Simulation summary

## rhombohedral Al$_{2}$Ga$_{3}$P$_{2}$Sb$_{3}$ (No. 160)
SevenNet-0 (machine-learned potential) results
remark: without LO-TO splitting
highest zone-center phonon: 402 cm-1

## In2AlN3 (P-3m1), at 3 GPa
HSE06 results
calculated band gap: 2.36 eV

## tetragonal Na$_{2}$RbBN$_{2}$ (No. 139)
PBEsol results
static dielectric constant: 9.7

## orthorhombic ordered Sn$_{0.5}$Si$_{0.5}$O$_{2}$ (No. 65), -4.5% biaxial strain in the (001) plane, other dimensions held
r2SCAN results
calculated band gap: 4.32 eV

## orthorhombic Al$_{2}$ZnTi$_{3}$ (No. 65)
r2SCAN results
resistivity at 300 K: 25.6 μΩ cm

## rhombohedral Be$_{2}$HgCd$_{2}$S$_{5}$ (No. 160)
RS-DDH results
calculated smallest direct gap: 2.206 eV

## tetragonal InK$_{3}$Br$_{4}$ (No. 139)
evGW@r2SCAN results
calculated smallest direct gap: 4.743 eV

## orthorhombic ZnSnMg$_{2}$O$_{4}$ (No. 25)
rVV10 results
remark: without LO-TO splitting
highest zone-center phonon: 514 cm-1

## B1 PbSe, +2.4% biaxial strain in the (110) plane
r2SCAN results
lowest optical phonon at the zone centre (negative if imaginary): -43.88 cm⁻¹

## orthorhombic PdSrH$_{4}$ (No. 71), +4.5% shear strain between [001] and [100]
GW (G0W0 from PBEsol) results
calculated smallest direct gap: 3.071 eV

## GeBi2Te4 (R-3m), -1% uniaxial strain along [0001]
DD-PBE0+SOC results
remark: doubtful: the gap is so narrow that the bands may be crossed or inverted
calculated band gap: 0.07 eV
measured: unstrained GeBi2Te4 (trigonal, R-3m): band gap = 0.19 eV

## orthorhombic Zn$_{7}$CdSe$_{2}$Te$_{6}$ (No. 25), +0.8% biaxial strain in the (010) plane
LDA results
calculated smallest direct gap: 0.660 eV

## triclinic In$_{2}$YKI$_{5}$Cl (No. 1)
HSE06 results
calculated band gap: 3.49 eV

## triclinic GaAlZn$_{3}$CdNa$_{2}$Se$_{8}$ (No. 1)
PBEsol results
density: 4.466 g/cm³
mean distance to the nearest neighbour: 2.467 Å
lattice constant a: 6.739 Å
lattice constant b: 7.026 Å
lattice constant c: 8.505 Å
mean distance from the Se site to its first shell of neighbours: 2.526 Å

## cubic AlIrFeTa (No. 216)
PBEsol results
magnetic moment: 0.25 μB/atom

## monoclinic Ge$_{4}$Sn$_{2}$S$_{4}$TeSe (No. 8), -1.5% biaxial strain in the (001) plane
PET-MAD-S 1.6 (machine-learned potential) results
remark: doubtful: it relaxed to a cell whose proportions differ from the given one's by over 8%
energy relative to the unstrained cell: 1.985 meV/atom
mean in-plane stress, positive in tension: -0.909 GPa

## Al3GaO4 (P1), +2.4% uniaxial strain along [001], other dimensions held
PBEsol results
remark: without LO-TO splitting
highest zone-center phonon: 705 cm-1

## InGa3Sb4 (P-43m)
HSE06 results
calculated smallest direct gap: 0.445 eV
hole mass (harmonic mean over directions): 0.065 m_e
measured: Ga0.75In0.25Sb (alloy, F-43m): band gap = 0.5 eV (polycrystal, 300 K, electrical and optical)

## Ni3In2Bi (P-6m2)
BEEF-vdW results
volume: 18.9 Å³/atom

## monoclinic ordered Sc$_{2}$Te$_{1.75}$S$_{1.25}$ (No. 5), on the lattice of Sc8Se7S5
PBEsol results
density of states within about 0.4 eV of the Fermi level: 0.171 states/eV per atom

## rhombohedral SnZrHfS$_{6}$ (No. 146), at 1 GPa
HSE06+D3(BJ) results
calculated smallest direct gap: 1.840 eV

## cubic NbSnK$_{2}$O$_{6}$ (No. 225)
MACE-MPA-0 (machine-learned potential) results
remark: without LO-TO splitting
highest zone-center phonon: 736 cm-1

## In2Ga2S5Se (C2), -1.5% uniaxial strain along [100]
r2SCAN results
remark: without LO-TO splitting
highest zone-center phonon: 355 cm-1

## CdAsS2Br (C2/m)
LDA results
calculated band gap: 1.13 eV

## orthorhombic AlPtCoTi (No. 22)
HISS results
calculated band gap: 0.00 eV

## rhombohedral SrGeCl (No. 166)
PBEsol results
volume: 27.8 Å³/atom

## hexagonal NbSiC$_{2}$ (No. 186)
r2SCAN results
density: 4.893 g/cm³
mean distance to the nearest neighbour: 1.960 Å
lattice constant a: 3.200 Å
lattice constant c: 11.10 Å
mean distance from the Nb site to its 4 nearest neighbours: 2.082 Å

## tetragonal PbZnAg$_{2}$Te$_{4}$ (No. 121), at 1 GPa
HSE06 results
volume: 32.4 Å³/atom

## tetragonal CdTaHf (No. 129), on the lattice of HfTaAg
HSE12 results
calculated band gap: 0.00 eV

## tetragonal Al$_{2}$NbNi (No. 123)
HSE06 results
remark: doubtful: it includes the strain energy of another functional's geometry
formation energy: -0.45 eV/atom

## Cd2Rh2Ge (C2/m)
r2SCAN results
density of states within about 0.4 eV of the Fermi level: 0.405 states/eV per atom
highest zone-centre vibration of the computed cell: 323.9 cm⁻¹

## SnGe3 (I-42d)
r2SCAN results
volume: 25.7 Å³/atom